Computed values

r2SCAN run on Fe₄CoNi₁₅ (#123) finished: heat of formation = -0.10 eV/atom
LAK run on In₃Ga₅N₅As₃ (#25) finished: computed E_gap = 0.00 eV